Simulation summary

Ni$_5$Si(151) surface (space group Cmmm, orthorhombic); r2SCAN meta-GGA; E$_{surf}$: 2.30 J m⁻²
LaAuSb (space group P6$_3$/mmc, hexagonal); r2SCAN meta-GGA; shear modulus: 36 GPa; elastic modulus: 93 GPa
LiRh$_3$(010) surface (space group Imm2, orthorhombic); r2SCAN meta-GGA; E$_{surf}$: 2.03 J m⁻²
NaLiO (space group P4/nmm, tetragonal); r2SCAN meta-GGA; bulk modulus B$_0$: 70 GPa
B-type Sc2O3 (space group C2/m), Li on Sc's site; r2SCAN, against HSE06's band edges; donor depth below E$_c$: 4.29 eV; acceptor CTL w.r.t. VBM: 1.06 eV; energy separation between the deepest defect level and the nearest band edge: 1.09 eV
Ga$_{27}$As$_{25}$N$_2$ (space group P1, triclinic), neutral V$_\text{Ga}$ center; r2SCAN meta-GGA; vacancy-induced change in total magnetic moment: 0.00 μ_B
Ni$_2$VTe$_3$ (space group P2$_1$/m, monoclinic); r2SCAN meta-GGA; elongation of the equilibrium morphology: 1.22; flatness of the equilibrium crystal shape: 9.42; percentage of total facet area from the dominant form in the equilibrium morphology: 83 %
Cu$_2$SiTe$_3$ (space group Cc, monoclinic), H$_\text{i}$ center; r2SCAN+rVV10, against HSE06's band edges; ΔE$_{form}$(H_i, q = +1) at the VBM: 1.63 eV
tetragonal double perovskite Sr$_2$GaSbO$_6$(001) surface; r2SCAN+rVV10; E$_{surf}$: 1.53 J m⁻²
ZnInAlO$_4$ (space group Cmcm, orthorhombic); PBE0; net magnetic moment μ: 0.00 μB/atom
HfSiP (space group P4/nmm, tetragonal); r2SCAN+rVV10; volume: 16.6 Å3/atom
LiCaSb (space group Pnma, orthorhombic); the study of doping limits (r2SCAN, against HSE06's band edges); CBM energy minus n-type Fermi-level pinning energy: -0.38 eV; p-type Fermi-level pinning energy above the valence-band maximum: -1.05 eV; lower of the two doping limits, each measured into the gap from its band edge: -1.05 eV
Mn5Co6Ga (space group Immm); r2SCAN meta-GGA; shear modulus: 122 GPa; elastic modulus: 305 GPa
ZnInGeAs3 (space group Cm), Zn on Ge's site; a hydrogen-like model (on r2SCAN+rVV10's band mass) (remark: a hydrogen-like estimate); HSE06 defect acceptor level above the VBM: 0.05 eV; HSE06-calculated depth ΔE of the deepest defect level from the closer of E$_c$ and E$_v$: 0.12 eV
RhCu$_4$ (space group I4/m, tetragonal); r2SCAN meta-GGA; shear modulus: 57 GPa; elastic modulus: 154 GPa
Zr6RhTe2 (space group P-62m), (21-30) surface; r2SCAN meta-GGA; E$_{surf}$: 1.42 J m⁻²
InV$_3$O$_9$ (space group C2/c, monoclinic); r2SCAN meta-GGA; clamped-ion permittivity ε$_∞$ computed with the r2SCAN functional: 3.45
SrSiTeO$_6$ (space group P312, trigonal); HSE06 hybrid DFT; ΔE$_f$: -2.17 eV/atom
Fe2Ni (space group Cmcm), (131) surface; RPBE (remark: on (131), O next to Fe, H to Fe and Ni); E$_a$(H$_2$O(g) dissociative adsorption, RPBE): 0.57 eV; RPBE activation energy for H$_2$O* dissociation: 0.78 eV; H$_2$O dissociation TS energy (RPBE): 0.574 eV; dissociative chemisorption energy of H$_2$O with fragments on neighbouring sites at the RPBE level: -0.53 eV
half-Heusler ZrCoBi; r2SCAN meta-GGA (remark: another defect is cheaper); E$_{form}$ of the lowest-energy stoichiometric antisite pair: 4.70 eV
BaCd2O3 (space group P-3m1); r2SCAN meta-GGA; elongation of the equilibrium morphology: 1.427; flatness of the equilibrium crystal shape: 1; percentage of total facet area from the dominant form in the equilibrium morphology: 57 %; weighted surface energy of the Wulff shape: 0.37 J m⁻²; formation energy E$_f$ of 5 nm NPs: -1.623 eV/atom; sphericity (Wulff construction): 0.87
lead phosphate (space group C2/c, monoclinic), element: O, hole: whole; r2SCAN, with a whole hole; energy of the first inflection in the oxygen K-edge XANES in the full core-hole (FCH) approximation: 532.8 eV; photon energy of the first O K-edge NEXAFS peak (FCH): 534.0 eV; absorption cross-section at the first O K-edge peak with a full core hole: 0.782 Mb; energy of the strongest O K-edge peak (full core hole): 537.2 eV
HfZr3O (space group R-3); r2SCAN meta-GGA; volume: 18.9 Å3/atom
ZnInAsTe (space group Pca21); HSE06 hybrid DFT; calculated minimum vertical gap between the valence and conduction bands: 1.22 eV; calculated E$_g$^SOC: 1.01 eV
Cu10Hg3Zn2Ge5S20 (space group C2), (20-1) surface; r2SCAN meta-GGA; E$_{surf}$: 0.52 J m⁻²
Tb$_2$Ni$_2$Cd (space group Cmmm, orthorhombic); r2SCAN meta-GGA; theoretical density: 9.01 g cm⁻³; formation energy ΔE$_{cp}$ relative to the most competing phases: -26 meV/atom; DOS at E$_F$: 0.64 per eV per atom
ordered Mg$_{0.5}$Cd$_{0.5}$SnAs$_2$ (space group I$\bar{4}$, tetragonal), Ge$_\text{As}$ center; the study of a defect (r2SCAN+rVV10, against HSE06's band edges); mid-gap defect formation energy in the most favourable chemical-potential limit: 1.22 eV; formation energy of the defect on its preferred site (Fermi level at midgap, most favourable chemical potentials): 1.22 eV
Na4Sn2Si3O12 (space group R-3c); r2SCAN meta-GGA; net magnetic moment μ: 0.00 μB/atom
ScSbS$_3$ (space group P2$_1$/m, monoclinic); HSE06+D3; ΔE$_f$: -1.21 eV/atom
La$_3$MgO (space group Pm$\bar{3}$m, cubic); r2SCAN+rVV10; shear modulus: 35 GPa; elastic modulus: 89 GPa
Hf$_2$Nb$_2$C$_3$ (space group R$\bar{3}$m, rhombohedral); the RPA on formation and cohesion (on r2SCAN's orbitals); RPA formation energy: -0.85 eV/atom; RPA cohesive energy: 7.69 eV/atom
LaIrSiN (space group P4/nmm, tetragonal); r2SCAN meta-GGA; net magnetic moment μ: 0.00 μB/atom